{"formula": "thermal ALD of Ni onto the Ni(111) surface, NiCp(NO) pulse then (CH3)3CNH2 pulse", "case": "doses: 10 Pa for 2 s then 100 Pa for 10 s, with 5 s purges", "xc": "a mean-field microkinetic model on optB88-vdW//rev-vdW-DF2 (worse than guessing on published processes)", "remark": "this model missed its lab check; the model has no sink for the precursor's carbon, so any that stays limits growth; no growth of Ni, with solid C favoured; that may be false, as this functional puts deposition too far uphill", "net areal density of Ni atoms added per cycle at 100 °C [atoms/nm²]": 0.00, "net areal density of Ni atoms added per cycle at 200 °C [atoms/nm²]": 0.00, "net areal density of Ni atoms added per cycle at 300 °C [atoms/nm²]": 0.00, "net areal density of Ni atoms added per cycle at 400 °C [atoms/nm²]": 0.00}
{"formula": "thermal ALD of NiSi on Ni/Si-terminated NiSi(010) (axes b < a < c) from Ni(tmeda)Cl2, then Si2H6", "case": "doses: 10 Pa for 2 s then 100 Pa for 10 s, with 5 s purges, tmeda: tetramethylethylenediamine", "xc": "a mean-field microkinetic model on rev-vdW-DF2 (worse than guessing on published processes)", "remark": "this model missed its lab check; growth from the precursor alone may be false; the model has no sink for the precursor's carbon, so any that stays limits growth; some by-products' volatility is assumed; saturation is unsure, as dense layers rebuild the surface; self-limited growth, off the film's composition, with solid Si3N4 favoured; the amount may depend on the film's assumed reach", "net areal density of Ni atoms added per cycle at 300 °C [atoms/nm²]": 22, "net areal density of Si atoms added per cycle at 300 °C [atoms/nm²]": 44}